Task: estimate the GGA-PBEsol result for Si-doped polar orthorhombic (Pca2_1) HfO2 with Si on 6.25% of cation sites, the dopants filling adjacent cation planes normal to the polar phase's c axis in turn (Hf30Si2O64 cell at zero stress, coherent polarization reversal along the Pbcm pathway, O ions moving across the cation planes) (remark: the same calculation in r2SCAN+rVV10 missed its lab check; real films switch at far lower fields).
Answer: intrinsic coercive field from max. dE/dP along the path, forward switching 25.3 MV/cm and theoretical intrinsic coercivity from the steepest slope of the polarization-reversal path, backward 25.8 MV/cm

Q: What does r²SCAN give for the O-site F dopant in amorphous InGaZnO (In/Ga/Zn = 3/2/1) (q = +1, fluoride, d(F–Ga) = 2.09 Å, d(F–In) = 2.26 Å, 2.32 Å) (remark: a learned potential made the glass)?
A: The ω_max of the defect (harmonic, host fixed) is 320 1/cm and the Bader charge of that F is -0.80 e.